1. O at the coincidence-site interface formed by Mo(110) and wurtzite-type AlN(000$\bar{1}$) with N termination, Γ = 1/0.84 atoms/nm², 6:5 interface supercell, twisted by 19.5°, AlN lattice strained 1.4% and -0.6%: RPBE (remark: not checked against measurements; an idealized interface, with no sites tried inside the AlN; a lower, rearranged form isn't counted) E$_{seg}$ at the most stable segregation site, relative to an interstitial site in bulk Mo (negative if bound) -2.47 eV